When a neutral Mg antisite on the Zn site (Mg_Zn) (site 1 of 3) in MgZn3SSe3 (Cm, #8) (32-atom cell) is calculated with WC, the calculated largest Eg near the Fermi energy is 1.898 eV and the calculated E_LUMO − E_HOMO is 1.898 eV.

When Sc4CuTe (P2_1/m, #11) is calculated with optB88-vdW, the N(E) within ~0.4 eV of EF is 1.151 states/eV per atom.

When a neutral Ga-on-Bi antisite in Ga2BiSbO8 (Cmmm) (48-atom cell) is calculated with LDA, the M_tot per cell is 0.000 μ_B and the largest local magnetic moment (spin contribution) is 0.001 μ_B.

We ran r²SCAN on Mg6Y6PdPtAg2Al2 (P-6, #174) and found that its enthalpy of formation is -0.52 eV/atom.

We ran HSE06 on the (100) surface of In2Te (Cmcm) (8.7 Å film) and found that its work function φ is 4.18 eV.

When Al substituting for Fe (Al_Fe) in Ba3FeO4 (R-3c, #167) (1 in 4) is calculated with r²SCAN, the unit-cell edge length a is 7.855 angstrom, the lattice parameter c is 16.90 angstrom, the average bond length at the dopant site (3 nearest neighbors) is 1.711 angstrom and the relative change in mean atomic volume is 0.016 %.

When a neutral As interstitial in K2PtAs2 (C2/c) (30-atom cell) is calculated with LDA (remark: doubtful), the M_tot per cell is 0.332 μ_B and the largest local magnetic moment (spin contribution) is 0.047 μ_B.

We ran r²SCAN on Sn4As3S (Cmmm, #65) and found that its mean atomic volume is 23.8 Å^3/atom.

When SrPtZn (P-6m2) is calculated with LDA, the N(E) within ~0.2 eV of EF is 0.362 states/eV per atom and the average vF is 7.025 10⁵ m/s.

When the neutral Al vacancy (V_Al) in Na3AlAs2 (Ibam, #72) (48-atom cell) is calculated with HISS, the M_tot per cell is 3 μ_B and the largest local magnetic moment (spin contribution) is 0.377 μ_B.

We ran HSE06 on a (010) slab of Ru3Ga2Al (about 13 Å thick ({110} on the underlying cubic axes), with Si for the outermost Ga) and found that its work function φ is 4.73 eV.

When ZnCuSn2O6 (R3, #146) is calculated with r²SCAN (remark: doubtful: the cell and its end members may not have kept one structure), the excess enthalpy over a mechanical mixture of R-3 ZnSnO3 and R-3 CuSnO3 is 6.387 meV per atom.

We ran r²SCAN on the neutral Ir vacancy (V_Ir) in SrIrIn6 (Pmma, #51) (32-atom cell) and found that its mean outward relaxation of the nearest neighbours around the defect is -0.070 angstrom and its maximum host-atom displacement is 0.284 angstrom.

When CoPt2Ni (I4/mmm, #139) is calculated with r²SCAN, the unit-cell edge length a is 3.828 angstrom, the lattice parameter c is 7.245 angstrom, the ρ is 15.88 g/cm^3, the average nearest-neighbor distance ⟨dNN⟩ is 2.635 angstrom and the minimum distance between any two atoms is 2.635 angstrom.

When a neutral vanadium antisite on the Zn site in VZn3Ga3 (R-3m, #166) (28-atom cell, from the pure elements) is calculated with MACE-MPA-0 (machine-learned potential), the defect formation enthalpy ΔHf is 0.78 eV.

When a 2D slab of Re2SSeTe2 (P-1, #2) (2 layers) is calculated with HSE06+D3(BJ), the valence band maximum below the vacuum level is 5.37 eV.

When Bi substituting for Mo (site 1 of 3) in Mo3VS3Te5 (P1) (1 in 6) is calculated with mBEEF, the N(E) within ~0.4 eV of EF is 0.471 states/eV per atom.

We ran r2SCAN+rVV10 on a neutral Co-on-Cu antisite in Co7Cu (Fm-3m) (32-atom cell, Cu-rich) and found that its defect formation enthalpy ΔHf is -0.73 eV.

When the (010) surface plane of NbV2W3Mo6 (Cmmm, #65) (4.7 Å film) is calculated with GGA-PBEsol, the N(E) within ~0.2 eV of EF is 1.632 states/eV per atom.

When the neutral Se vacancy (V_Se) in LaYSeS (R3m, #160) (28-atom cell, from the pure elements) is calculated with MS-PBEl (remark: doubtful: it includes the strain energy of another functional's geometry), the defect formation enthalpy ΔHf is 4.14 eV.

We ran DSH on SrMg5P4 (P-3m1, #164) and found that its calculated largest Eg near the Fermi energy is 2.079 eV and its calculated E_LUMO − E_HOMO is 2.079 eV.

When the (11-20) surface plane of In3Al2PSb4 (R3m, #160) (8.8 Å film) is calculated with HSE06 (remark: doubtful: it includes the strain energy of another functional's geometry), the surface energy is 0.47 J/m^2.

When the neutral Pt vacancy (V_Pt) (site 3 of 4) in Ta2Pt9Ag (P4/mmm, #123) (24-atom cell) is calculated with GGA-PBEsol, the N(E) within ~0.4 eV of EF is 0.450 states/eV per atom.

When a neutral In antisite on the Sn site (In_Sn) in AgInSn (P2/m, #10) (24-atom cell, from the pure elements) is calculated with GGA-PBEsol, the defect formation enthalpy ΔHf is -0.05 eV.

When a neutral Ga vacancy in Sc3RuRh2Ga3 (P-62m) (27-atom cell, from the pure elements) is calculated with PET-OMat-S (machine-learned potential), the defect formation enthalpy ΔHf is 2.17 eV.

We ran SevenNet-l3i5 (machine-learned potential) on Ag4Au4Sn (Imm2) and found that its G_Hill is 10.71 GPa, its E_VRH is 31.01 GPa, its highest Gamma-point phonon wavenumber of the calculated cell is 123.1 cm^-1, its excess enthalpy over a mechanical mixture of I4/mmm Au8Sn and I4/mmm Ag8Sn is -36.23 meV per atom, its Poisson's ratio νH in the Hill approximation is 0.448 and its polycrystalline longitudinal sound velocity is 2.925 km/s.

We ran vdW-DF3-opt1 on In2HfSiO7 (Cm, #8) and found that its mh* (harmonic average over directions) is 2.454 m₀.

We ran PET-OMAD-S (machine-learned potential) on La substituting for Y (La_Y) in Mg3Y3PdGa2 (P31m, #157) (1 in 9) and found that its substitution energy is 0.31 eV.

When Sn3GeSi6 (Cm, #8) is calculated with r²SCAN, the unit-cell edge length a is 13.61 angstrom, the cell parameter along the b axis is 4.088 angstrom and the lattice parameter c is 10.05 angstrom.

We ran HSE06 on BaSrPdAl (R3m, #160) and found that its N(E) within ~0.2 eV of EF is 0.798 states/eV per atom and its average vF is 3.910 10⁵ m/s.

We ran AM05 on L12 AuCu3 and found that its N(E) within ~0.4 eV of EF is 0.293 states/eV per atom.

When Mn substituting for Ga (Mn_Ga) in MAX-phase Ti2GaC (1 in 8) is calculated with HSE06, the substitution energy is 1.61 eV.